Calculated properties

crystal, space group, system, theory, remark, result, expt.
Ta2SiTe4, P-1, -, r²SCAN+rVV10, -, total magnetic moment per atom 0.0 μB per atom, -
tetragonal Cu2HgTiSe4, #111, "temperature: 600, bands: hse06, carriers: holes, doping: 19", phonons at Γ and the response to a field (r²SCAN), -, ε_s (AMSET input) 8.8; effective phonon energy for polar optical scattering 12 meV, -
rhombohedral Zn4Ga5Al3O16, #160, -, DFT (r2SCAN), -, total magnetic moment per atom 0.0 μB per atom, -
GeBrF, Pna21, (130) surface, DFT (r2SCAN), -, surface energy per unit area 0.1 J/m2, -
rhombohedral AgScV2Te4, #160, -, Boltzmann equation in r²SCAN, without scattering by spins, "lattice thermal conductivity anisotropy ratio κ_max/κ_min at 300 K (BTE, r2SCAN) 1.75; lattice thermal conductivity along the least conductive direction at 300 K (BTE, r2SCAN) 0.69 W/mK; Tr(κ_L)/3 at 300 K from DFT (r2SCAN) and the Boltzmann transport equation 1.04 W/mK", -
InAlTe2ICl, P3m1, -, "r²SCAN+rVV10 with independent particles and HSE06's gap, at long wavelengths", -, static birefringence Δn (IPA) 0.073; index of refraction n(λ → ∞) at the independent-particle level 2.35, -
MnFeCo6, P4/mmm, -, DFT (r2SCAN), -, crystallographic density D_x 8.51 g/cm3; energy above the convex hull of competing phases 28 meV/atom; atomization energy per atom 4.60 eV atom⁻¹; Fermi-level density of states 0.89 per eV per atom, -
La4NiGa6Al6, Im-3m, -, "a learned potential, quasi-harmonic to first order, on a structure that the potential relaxed and DFT didn't", -, "α_c (300 K, MLIP) 14.6 10⁻⁶/K", -
1T-germanium ditelluride, #164, -, "r²SCAN+D4, from the optical spectrum", -, intraband plasma frequency 4.62 eV, -
TaC, P63/mmc, -, DFT (r2SCAN), -, crystallographic density D_x 14.11 g/cm3; energy above the convex hull of competing phases 50 meV/atom; atomization energy per atom 8.42 eV atom⁻¹; Fermi-level density of states 0.20 per eV per atom, "TaC (cubic, Fm-3m): cohesive energy = 8.51 eV per atom (atomization energy from thermochemical data at 298 K); TaC (face-centred cubic, Fm-3m): density = 14.3 g/cm³"
FeAsO4, Pbcn, -, r²SCAN+U, -, bulk modulus 199 GPa, -
Cu3GeTa2NbO11, C2221, -, r²SCAN+U, -, enthalpy of formation -2.3 eV atom⁻¹, -